Calculated properties

1. ordered Hf0.5Zr0.5O2 (space group Pc, No. 7), Al–Ta defect pair (AlHf–TaHf), polar orthorhombic phase, Hf and Zr in alternate (001) planes, charge +1, spin 1/2, about C1 symmetry, nucleus: Al with 6 O at 1.91 to 1.98 Å, part of the defect, 1.95 Å from the atom with the most spin: HSE06 (remark: the isotropic part lacks core polarization) ²⁷Al Fermi contact coupling A_iso -26.5 MHz, ²⁷Al anisotropic hyperfine constant b (A∥ = a + 2b) 0.94 MHz
2. diamond (carbon), Mg–O defect pair (MgC–OC), charge +2, spin 1, about C3v symmetry, nucleus: C with 4 C at 1.48 to 1.55 Å, 1.48 Å from the atom with the most spin, mean of 3 alike: r²SCAN on HSE06 geometries (remark: in a test radical the isotropic part was over 25% off the all-electron value) carbon-13 contact hyperfine coupling -6.88 MHz, b(¹³C) (where A∥ = a + 2b) 1.11 MHz
3. a free-standing (111) film of 6 cation layers cut from monoclinic (P21/c) HfO2, bare, doped with 2 N for O and 1 O vacancy per 49 Å² cell, dopants in the outermost cation layer: r²SCAN+rVV10 (remark: this method missed its lab check) dopant segregation energy ΔE_seg from the middle of the film (negative when favoured) -0.643 eV per N
4. zinc-blende GaSb (space group F-43m), vacancy of Ga next to a vacancy of Sb, charge -2, atom: Ga with 3 Sb at 2.61 to 2.62 Å, 3.2 Å from the defect: r2SCAN ground-state q_Bader(Ga) 0.31 e, Δq_Bader(Ga) relative to the pristine bulk 0.00 e
5. reaction Ni(dmap)2* → Ni(CH3N(CH3)CHCH(CH3)O)(dmap)* + H* on Ni/Si-terminated NiSi(111), dmap: 1-dimethylamino-2-propoxide: harmonic transition-state theory on optB88-vdW//rev-vdW-DF2 (remark: the same calculation in rev-vdW-DF2 missed its lab check on barriers; the barrier may be far too high, as the path may not begin at the reactant's lowest pose) log10(kf/s⁻¹) at 200 °C -9.8, log10(kf/s⁻¹) at 300 °C -5.9, log10(kf/s⁻¹) at 400 °C -3.2, log10 of the reverse rate constant in s⁻¹ at 300 °C, per site at unit coverages -3.4
6. CaMgSi2O6 glass, one He atom: transition-state theory on PBE0-D3(BJ) on r²SCAN+rVV10 geometries (remark: not checked against measurements; a learned potential made the glass; uncertain by an order of magnitude or more; a real film may be far more permeable; in some cells what the saddle joins is unconfirmed, or the barrier is only a lower bound for its path) log10 permeability in mol/(m s Pa) at 25 °C (dilute-gas limit, median of 5 cells) -28.3, log10 permeability in mol/(m s Pa) at 200 °C (dilute-gas limit, median of 5 cells) -22.7, log10 permeability in mol/(m s Pa) at 400 °C (dilute-gas limit, median of 5 cells) -19.9, log10 permeability in mol/(m s Pa) at 900 °C (dilute-gas limit, median of 5 cells) -17.1
7. amorphous indium-zinc oxide (2:1 In:Zn), random atom, without defects: HSE06 ΔSCF on r²SCAN geometries (remark: not checked against measurements; a learned potential made the glass) mean O 1s core-level binding-energy shift over 64 sites (relative to the O mean in the defect-free film) 0.00 eV, O 1s core-level shift (CLS) from the mean O 1s BE of the defect-free film, minimum across 64 sites -0.70 eV, O 1s core-level binding energy shift relative to the O average in the defect-free film (maximum over 64 sites) 0.62 eV, 1σ of the O 1s CLS (N = 64 sites) 0.32 eV, average O 1s binding energy of the 4 sites bonded to 2 In and 1 Zn minus the average for O in the defect-free film -0.31 eV, average O 1s binding energy of the 9 sites bonded to 2 In and 2 Zn minus the average for O in the defect-free film 0.05 eV
8. pristine GaN(11-20), reaction AsH3(g) → AsH2* + H* (dissociative adsorption; AsH2 goes to the Ga atom and H to the N atom) at two bonded surface atoms (bare Ga and bare N), 1.14 nm² supercell: rev-vdW-DF2//r²SCAN+rVV10 (remark: not checked against measurements) reactant Ead (negative for exothermic adsorption) -0.72 eV, E(product) − E(separated reactants) -1.60 eV
9. monoclinic zirconium(IV) oxide, Si–vacancy defect pair (SiZr–VO), charge 0, on the O site with 3 Zr at 2.05 to 2.16 Å, atom: O with 1 Si at 1.69 Å and 2 Zr at 2.14 to 2.22 Å, 1.7 Å from the defect: HSE06 ΔSCF on r²SCAN geometries (remark: such values missed their lab check) O 1s BE shift referenced to the same crystallographic site in the pristine host 0.51 eV, O 1s core-level binding energy shift relative to the average over O sites in the perfect crystal 0.27 eV
10. reaction HI* → H* + I* on Al-terminated θ-CuAl2(001) precovered with 6.8 I per nm², surface cell area 1.46 nm²: optB88-vdW//rev-vdW-DF2 (remark: the same calculation in rev-vdW-DF2 missed its lab check on clean surfaces' barriers; the surface itself rearranges; the barrier may be too low, as DFT didn't follow the whole path) activation energy (Ea) relative to the adsorbed reactant state 0.81 eV, ETS − E(separately adsorbed products) 1.12 eV, transition-state energy relative to the gas-phase reactant 0.50 eV
11. gas-phase silylation MnCp2 + SiH4 → Mn(SiH3)Cp + CpH: transition-state theory with Eckart tunneling on PW6B95-D3(BJ)//ωB97X-D3(BJ) (remark: not checked against measurements; a ground state's spin is unsure) common logarithm of the high-pressure limiting rate coefficient in cm³ molecule⁻¹ s⁻¹ at 100 °C -30.9, common logarithm of the high-pressure limiting rate coefficient in cm³ molecule⁻¹ s⁻¹ at 200 °C -27.0, common logarithm of the high-pressure limiting rate coefficient in cm³ molecule⁻¹ s⁻¹ at 300 °C -24.4, common logarithm of the high-pressure limiting rate coefficient in cm³ molecule⁻¹ s⁻¹ at 400 °C -22.5
12. a-InGaZnO (In:Ga:Zn = 4:1:1), In atom (neighbours O at 2.04, 2.06, 2.20, 2.25, 2.43 and 2.45 Å; nearest metal Zn at 2.94 Å; 5.48 Å from the defect) at an O vacancy with one H 4.0 Å away (charge 0; as H on metal; the missing O was bonded to 3 In and 1 Ga; the metals nearest to the vacant site are In at 1.8 Å, In at 1.9 Å, In at 2.5 Å, In at 3.3 Å and In at 3.4 Å): LAK on r²SCAN geometries (remark: a learned potential made the glass; it may ionize in a larger cell; this form is never the stable one in HSE06) s-projected atomic spin population (PAW sphere) 0.002 electrons, l = 1 projected spin population in the atom's PAW augmentation sphere 0.001 electrons, nd↑ − nd↓ in the atom's PAW sphere 0.001 electrons